DFT results

trirutile-type MgTa2O6, Ta_Mg
functional: r²SCAN with HSE06 band edges
remark: further charges may be stable
300 K emission peak width (FWHM) for capture of a VBM hole by the +2 charge state: 0.72 eV

SrCuScS3 [Cmcm], Fe on Sc's site
functional: r²SCAN with HSE06 band edges
remark: further charges may be stable
FWHM at 300 K of the luminescence from electron capture by a centre of charge 0: 0.32 eV